Calculated properties

Q: What does r2SCAN+rVV10 give for BiCs<sub>3</sub>Te<sub>3</sub>(111) [P2<sub>1</sub>3, No. 198]?
A: The surface formation energy is 0.26 J/m².

Task: estimate the r²SCAN result for Al<sub>8</sub>Cu<sub>3</sub>Pd(110) [Pm-3m, No. 221].
Answer: surface formation energy 1.46 J/m²

Task: estimate the r2SCAN+rVV10 result for SeO<sub>2</sub>(201) [P4<sub>2</sub>/mbc, No. 135].
Answer: surface formation energy 0.38 J/m²

Task: estimate the r²SCAN result for the (100) surface of Fe8Co3Au [P4/mmm].
Answer: surface formation energy 2.33 J/m²

Task: estimate the r²SCAN result for Be<sub>2</sub>LiBO<sub>4</sub>(103) [I-4, No. 82] (remark: may be polar).
Answer: surface formation energy 1.49 J/m²

Q: What does r²SCAN give for Al<sub>2</sub>Os<sub>3</sub>Ge<sub>3</sub>(113) [P-4n2, No. 118] (remark: may be polar)?
A: The surface formation energy is 2.12 J/m².

Task: estimate the r²SCAN result for Mn<sub>2</sub>BaGe<sub>2</sub>(104) [I4/mmm, No. 139].
Answer: surface formation energy 0.86 J/m²

Task: estimate the r²SCAN result for GaK<sub>3</sub>O<sub>3</sub>(0001) [P6<sub>3</sub>/m, No. 176].
Answer: surface formation energy 0.22 J/m²